DFT results

According to DFT (PBEsol), MgLuPt₂Al₂ (P3̄m1) has a basal-plane ρλ of 10.37 10⁻¹⁶ Ω m², a ρ0 × λ (∥ c) of 10.82 10⁻¹⁶ Ω m², a νH of 0.316, an isotropic aggregate VP of 4.209 km s⁻¹, an aggregate shear-wave velocity VS of 2.184 km s⁻¹ and a Debye temperature ΘD from the average sound velocity of 281.7 K. At the DFT (PBEsol) level, Ca₂AuSn (P4/mmm) shows a basal-plane ρλ of 10.74 10⁻¹⁶ Ω m², a ρ0 × λ (∥ c) of 33.20 10⁻¹⁶ Ω m², a νH of 0.271, an isotropic aggregate VP of 3.594 km s⁻¹, an aggregate shear-wave velocity VS of 2.013 km s⁻¹ and a Debye temperature ΘD from the average sound velocity of 228.4 K.